Simulation summary

| compound | space group | theory | formation energy [eV per atom] |
|---|---|---|---|
| Sr3Pt4Ga7 | C2/m | r2SCAN meta-GGA | -0.77 |
| Ba3Bi2Se6 | C2/m | r2SCAN+rVV10 | -1.48 |
| Pt6Si5 | P21/m | r2SCAN meta-GGA | -0.71 |
| CrSnS2 | P21/m | r2SCAN+rVV10 | -0.76 |
| CrHfN2 | R-3m | r2SCAN meta-GGA | -1.33 |
| CaIn2S4 (calcium indium sulfide) | Cccm | r2SCAN meta-GGA | -1.21 |
| K2Mn(OH)6 | R-3 | r2SCAN+U | -1.48 |
| C6H8O4 | P-1 | r2SCAN+rVV10 | -0.47 |
| Cs2HgTe2 | I4/mmm | r2SCAN+rVV10 | -0.88 |
| Sc3Co7Zn2 | R-3m | r2SCAN meta-GGA | -0.22 |
| HfZrAsP | P63mc | r2SCAN meta-GGA | -1.43 |
| MgMnIr4Ga2 | P4/mmm | r2SCAN meta-GGA | -0.52 |
| CaIrGa | Pnma | r2SCAN meta-GGA | -0.67 |
| C10H10AuN2O2S8 | P21/c | r2SCAN+rVV10 | -0.09 |
| weberite-type Na2MgCrF7 | - | r2SCAN+U | -3.29 |
| As2Te2O9 | Cc | r2SCAN meta-GGA | -1.15 |